Calculated properties

Compound & Space group & Theory & Magnetic moment [μB/atom] \\
\hline
Cd₈Hg₃PbS₁₂ & #1 & HSEsol & 0.00 \\